crystal  space group  system  functional  remark  result
ThCr2Si2-type LaCo₂P₂  -  point defect Ni(Co), 25% Ni  PBEsol  doubtful: the average over energy may be far from the value at the Fermi level itself, and can even change the other way  spin polarisation near the Fermi level 3.29 %
Ba3Hf2VO9  P-3m1  neutral Hf vacancy, 30-atom cell  r2SCAN  -  spin polarisation near the Fermi level -30.44 %
Ca₂CoNiN₂  No. 47  point defect Ir(Co), 1 in 4  r2SCAN  -  spin polarisation near the Fermi level -30.02 %; highest spin moment of any atom 1.649 Bohr magnetons
CoCu (112̄0)  No. 166  3.7 Å film  PBEsol  doubtful  spin polarisation near the Fermi level -57.93 %
MnFe₂Al₃ (101)  No. 123  8.1 Å film  PBEsol  doubtful  spin polarisation near the Fermi level -46.13 %
Co2NiAl  R3m  Ru substituting for Co (next to 9 Co and 3 Ni), 6.25% Ru  PBEsol  doubtful: the k-mesh, or the interpolation on it, may be too coarse  spin polarisation near the Fermi level -33.91 %; total spin moment m_s of the cell 22.75 Bohr magnetons
MnRuNiGa (110)  No. 216  4.1 Å film  r2SCAN  doubtful  spin polarisation near the Fermi level 19.90 %
NbCo₂Te₃  No. 11  -  HSE06  doubtful: differences from other cells or methods may come from unequal k-meshes, smearings or other settings  spin polarisation near the Fermi level -18.17 %